Q: What does DFT (PBEsol) give for the (100) surface of NiCoSi2 (P2_1) (13.2 Å thick)?
A: The work function is 5.03 eV.

Q: What does DFT (PBEsol) give for the (11-20) surface of ordered Sn0.5Ge0.5Se0.5Te0.5 (R3m) (8.4 Å thick)?
A: The mean distance to the nearest neighbour is 2.679 Å, the distance between the film's outermost nuclei is 6.448 Å and the shortest distance between two atoms is 2.581 Å.